Simulation summary

compound	theory	smallest cross-interface atomic separation [Å]
RuO₂(100)/cubic C(110)	r2SCAN+rVV10	1.35